## Pd10AgAu5In2Sn2 in C2/m
r²SCAN results
net magnetization: 0.00 μB/atom

## Bi2AuTe4 in R-3m
r2SCAN+rVV10 results
net magnetization: 0.00 μB/atom

## Al2Ti8N7 in R-3m
r²SCAN results
net magnetization: 0.00 μB/atom

## calcium ferrite-type CaAl2O4 in Pnma
HSE results
net magnetization: 0.00 μB/atom

## BiGeSe2I in R3m
r2SCAN+D4 results
net magnetization: 0.00 μB/atom

## Ti2CuAl5 in P4/mmm
r²SCAN results
net magnetization: 0.00 μB/atom

## NaPd2 in Fd-3m
r²SCAN results
net magnetization: 0.00 μB/atom

## CsNa2Sb in Pmmn
HSE06+D3 results
net magnetization: 0.00 μB/atom